First-principles data

We ran r2SCAN+rVV10 on InGaSeS2 (Cmc21) and found that its phonon contribution to the Helmholtz free energy (T = 50 K) is 34 meV per atom, its phonon contribution to the Helmholtz free energy (T = 100 K) is 30 meV per atom, its phonon contribution to the Helmholtz free energy (T = 200 K) is 11 meV per atom, its phonon contribution to the Helmholtz free energy (T = 298 K) is -18 meV per atom, its phonon contribution to the Helmholtz free energy (T = 600 K) is -149 meV per atom and its phonon contribution to the Helmholtz free energy (T = 1000 K) is -382 meV per atom.
We ran DFT (r2SCAN) on Zr3WN6 (Cmc21) and found that its position of the strongest infrared absorption band is 356 cm-1, its band strength A of the most intense IR absorption is 2830 km/mol, its total infrared absorption intensity is 18543 km/mol and its wavenumber of the highest-lying longitudinal polar phonon is 946 cm-1.
When O12Rh2Se4Sr (P2/m) is calculated with DFT (r2SCAN), the rms vibrational amplitude of Se in the a direction at 298 K is 0.075 Å, the b-axis RMS displacement of Se at 298 K is 0.081 Å, the u_rms of Se along c at 298 K is 0.077 Å, the rms vibrational amplitude of O in the a direction at 298 K is 0.100 Å, the b-axis RMS displacement of O at 298 K is 0.104 Å and the u_rms of O along c at 298 K is 0.104 Å.
When hole transport in Cu2MoTe4 (I-42m) is calculated with HSE06 + spin-orbit coupling, the Seebeck coefficient S at T = 900 K and doping concentration 1e+18 cm⁻³ is 285 μV/K, the Seebeck coefficient S at T = 900 K and doping concentration 1e+19 cm⁻³ is 403 μV/K, the Seebeck coefficient S at T = 900 K and doping concentration 1e+20 cm⁻³ is 242 μV/K and the Seebeck coefficient S at T = 900 K and doping concentration 1e+21 cm⁻³ is 105 μV/K.